First-principles data

Al5 Cr1 Cu2 Mn4 Si6 in #99 by DFT-r2SCAN => energy of formation -0.29 eV/atom
B2 LuIr in #221 by DFT-r2SCAN => energy of formation -1.01 eV/atom; vs measured: formation enthalpy = -171 kJ/mol (298 K, high temperature calorimetry)
Ga1 La3 O6 in #148 by DFT-PBEsol => energy of formation -3.01 eV/atom
Al8 Ba15 Bi8 O48 Sr1 in #160 by DFT-r2SCAN => energy of formation -2.36 eV/atom
B1 Ir1 K3 in #129 by DFT-r2SCAN => energy of formation -0.13 eV/atom
Ga5 Nd2 O12 Sm1 in #142 by DFT-r2SCAN => energy of formation -2.75 eV/atom
Ba1 Bi1 Fe1 O6 Ti1 in #26 by r²SCAN+U => energy of formation -2.46 eV/atom
N1 Y2 in #166 by optB86b-vdW => energy of formation -1.23 eV/atom
As1 Au1 Si1 in #160 by DFT-r2SCAN => energy of formation -0.10 eV/atom
Ag1 Al1 Hg2 Te4 in #121 by r²SCAN+rVV10 => energy of formation -0.28 eV/atom
Al6 Hf1 Ta1 in #107 by DFT-r2SCAN => energy of formation -0.35 eV/atom
Co1 Li3 O8 Ta2 in #12 by r²SCAN+rVV10 => energy of formation -2.50 eV/atom
Ir2 Sn2 Zn1 in #59 by DFT-PBEsol => energy of formation -0.19 eV/atom
Bi2 Cl1 Dy1 O4 in #123 by DFT-r2SCAN => energy of formation -2.24 eV/atom
Ag2 Be1 O4 Si1 in #7 by DFT-r2SCAN => energy of formation -1.93 eV/atom
Ni7 Pt1 in #225 by DFT-r2SCAN => energy of formation -0.03 eV/atom
As2 Ge1 Te4 in #8 by r²SCAN+rVV10 => energy of formation -0.01 eV/atom
Mn3 Te1 in #63 by DFT-r2SCAN => energy of formation -0.12 eV/atom
Zr2V3Ni in R-3m by DFT-r2SCAN => energy of formation -0.12 eV/atom
Hg4 K3 Rb1 Sb4 Se2 Te10 in #1 by DFT-r2SCAN => energy of formation -0.51 eV/atom
CdGa2SiN4 in R-3 by DFT-r2SCAN => energy of formation -0.40 eV/atom
In3 S6 Sc1 in #146 by DFT-r2SCAN => energy of formation -1.09 eV/atom
BaSnO3 in P63/mmc by DFT-HSE06 => energy of formation -2.18 eV/atom
Ru2TaIn in Fm-3m by r²SCAN+rVV10 => energy of formation -0.44 eV/atom